Computed values

Task: estimate the DFT (LDA) result for LiMgGa2Ge2 [P3m1].
Answer: density of states within about 0.2 eV of the Fermi energy 0.292 states/eV per atom

Task: estimate the DFT-PBE result for CrGeTe2 [Pnnm] ((001) in-plane biaxial strain of +1.6%).
Answer: maximum distance from Ge to its first-shell neighbors 3.005 angstrom and out-of-plane strain normal to (001) -1.448 %